First-principles data

| formula | symmetry | case | method | remark | workfunction [eV] |
|---|---|---|---|---|---|
| SrPdAgAs2 | P4/nmm | (100) surface, 8.8 Å film | vdW-DF | - | 3.87 |
| Y$_{4}$HfN$_{5}$ | I4/m | (110) surface, 21.3 Å thin film | optPBE-vdW | - | 2.28 |
| SrZn$_{2}$Sn$_{2}$ | P2$_{1}$/m | (010) surface, 9.0 Å thin film | HSE06 | - | 3.83 |
| TiTa$_{4}$W$_{5}$ | P4/mmm | (110) surface, 4.5 Å thin film | r²SCAN | - | 4.65 |
| Pb$_{5}$CdSe$_{6}$ | C2/m | (010) surface, 6.4 Å thin film | BLYP | - | 4.18 |
| Zr$_{4}$NbN$_{4}$ | I4/m | (100) surface, 3.5 Å thin film | HSEsol | - | 2.75 |
| Si$_{3}$C$_{2}$Ge | Cm | (010) surface, 9.3 Å thin film | PBEsol | - | 4.61 |
| Pt2AgB | P21/m | (100) surface, 11.2 Å film | HSEsol | - | 5.09 |
| MgSc$_{2}$Ni | P4/mmm | (110) surface, 6.8 Å thin film | HSE12s | - | 3.38 |
| Sr$_{2}$IrAuIn$_{4}$ | Amm2 | (010) surface, 6.7 Å thin film | r²SCAN | - | 3.32 |
| zeta-Ti$_{4}$N$_{3}$ | - | (11$\bar{2}$0) surface, 7.4 Å thin film | r²SCAN | - | 2.97 |
| Zr2Zn2GaAl | P-6m2 | (11-20) surface, 8.5 Å film | HSE06 | - | 4.47 |
| Al$_{5}$Se$_{8}$ | F$\bar{4}$3m | (001) surface, 5.2 Å thin film | HISS | doubtful | 6.38 |
| Pd4Au5 | - | (100) film, about 8 Å thick ({110} on the underlying cubic axes) | LDA | - | 5.39 |
| Ti$_{4}$GeC$_{2}$Bi | P$\bar{6}$m2 | (11$\bar{2}$0) surface, 4.7 Å thin film | PBEsol | - | 3.83 |
| TaCuZn2 | - | (110) film, about 8 Å thick, with Ni for the outermost Cu | WC | - | 3.87 |
| L12 CoPt$_{3}$ | - | (111) surface, 4.4 Å thin film | optB88-vdW | - | 5.55 |
| Mg$_{3}$RhAl$_{3}$Si$_{2}$ | P$\bar{6}$2m | (10$\bar{1}$0) surface, 17.4 Å thin film | optB88-vdW | - | 4.26 |
| manganese aluminum germanide | Pnma | (100) surface, 9.3 Å thin film | PBEsol | doubtful | 4.40 |
| Pd$_{2}$Ga$_{2}$Al | P$\bar{3}$m1 | (11$\bar{2}$0) surface, 8.4 Å thin film | optPBE-vdW | - | 4.81 |
| Y2PdGa | P4/mmm | (110) surface, 12.4 Å film | PBEsol | - | 3.46 |
| Cd$_{2}$SSe | Pmmn | (010) surface, 11.0 Å thin film | LDA | doubtful | 5.38 |
| Ni$_{3}$Te$_{2}$Se$_{4}$ | C2/m | (010) surface, 7.3 Å thin film | SOGGA | - | 4.97 |
| SrCaF2 | R-3m | (11-20) surface, 12.3 Å film | r²SCAN+SOC | - | 2.36 |
| Hf$_{3}$SiN | - | film with its surfaces parallel to the (110) planes, film thickness ~10 Å, plane indexed on the ordered lattice, Ti replacing the outermost Hf atoms | vdW-DF2 | - | 4.04 |
| BaSrCu2Si2 | P-3m1 | (11-20) surface, 6.1 Å film | PBEsol | - | 3.00 |
| Hf2Zr3N4 | P-3m1 | (10-10) surface, 11.1 Å film | HISS | - | 3.55 |
| IrCo$_{3}$Ni$_{2}$ | P3m1 | (11$\bar{2}$0) surface, 5.1 Å thin film | r²SCAN | - | 4.55 |
| atokite (Pd$_{3}$Sn) | - | (311) surface, 6.0 Å thin film | HSE06 | doubtful | 4.47 |
| SrAuCuGe$_{2}$ | I$\bar{4}$m2 | (100) surface, 8.7 Å thin film | LDA | - | 3.90 |
| Co$_{5}$CuGa$_{4}$ | P4/mmm | (110) surface, 8.0 Å thin film | r²SCAN | - | 4.52 |
| NbV$_{4}$Mn$_{5}$ | P4/mmm | (101) surface, 11.3 Å thin film | r²SCAN+rVV10 | - | 4.03 |